First-principles data

At the DFT (PBEsol) level, a neutral Va_K center in NbTaK2O6 in No. 225 (40-atom cell) shows a mean outward relaxation of the nearest neighbours around the defect of 0.024 Å and a greatest distance moved by any host atom of 0.112 Å.
At the DFT (PBE) level, a neutral Va_Si center (9-fold site) in pentatantalum trisilicide in No. 69 (32-atom cell) shows a mean outward relaxation of the nearest neighbours around the defect of -0.053 Å and a greatest distance moved by any host atom of 0.137 Å.
At the DFT (PBEsol) level, a neutral Sr vacancy in Sr2LaRuO6 in R-3 (30-atom cell) (remark: not the ground state) shows a mean outward relaxation of the nearest neighbours around the defect of 0.193 Å and a greatest distance moved by any host atom of 0.248 Å.
At the DFT (PBEsol) level, a neutral Va_N center (site 3 of 3) in Zr6CN5 in No. 10 (24-atom cell) shows a mean outward relaxation of the nearest neighbours around the defect of 0.056 Å and a greatest distance moved by any host atom of 0.057 Å.